First-principles data

Task: estimate the r²SCAN molecular dynamics result for a primary B recoil in boron nitride (BN) (hexagonal BN structure, atom with 3 N neighbours, 192 atoms at 0 K, lattice from r2SCAN+rVV10, recoil direction [0.82 0.18 -1 0.92] (69° from a bond), passing 0.7 Å from the B atom 4.3 Å along the path) (remark: not checked against measurements; from the kinematics of one head-on collision with a free atom).
Answer: minimum incident Xe ion energy to transfer the threshold displacement energy (any surviving defect) 122 eV and knock-on threshold E_th (incident electron energy, any stable defect) 147 keV